compound  space group  method  remark  bulk/shear modulus ratio  longitudinal acoustic velocity [km/s]  shear sound velocity [km/s]  average elastic wave velocity v_m [km/s]  Debye temperature [K]  amorphous limit of the lattice thermal conductivity [W/mK]
CaAgCuF6  P-31c  r²SCAN  -  3.21  4.31  2.02  2.27  282  0.81
orthorhombic Al4LaRu  Pmma  r²SCAN  metallic, and in good metals electrons carry most of the heat  1.56  5.75  3.38  3.75  416  0.97
monoclinic Ba6S20Sn7  C2/c  r2SCAN+rVV10  -  2.00  3.76  2.06  2.30  227  0.48
cubic NiPdScSn  F-43m  r²SCAN  metallic, and in good metals electrons carry most of the heat  3.25  4.83  2.26  2.54  298  0.81
rhombohedral FNSr2  R-3m  r²SCAN  -  1.61  4.93  2.87  3.19  357  0.84
orthorhombic Cl2S2  Fdd2  r2SCAN+rVV10  -  1.83  2.84  1.60  1.78  178  0.38
monoclinic Cu2OSc6  P21/c  r²SCAN  metallic, and in good metals electrons carry most of the heat  1.77  6.05  3.43  3.82  432  1.0
TiCoNiAl  F-43m  r²SCAN  metallic, and in good metals electrons carry most of the heat  1.59  7.12  4.16  4.62  591  1.6
monoclinic AsO5ScSr  C2/c  r²SCAN  -  2.62  5.82  2.93  3.29  408  1.1
tetragonal AgHfMo  P4/nmm  r²SCAN  metallic, and in good metals electrons carry most of the heat  2.32  4.64  2.43  2.72  310  0.77
monoclinic C40H26Br2  C2  r2SCAN+rVV10  -  2.59  3.24  1.64  1.83  250  0.76
delafossite CuO2Y  R-3m  r²SCAN  -  3.50  5.94  2.70  3.04  365  1.0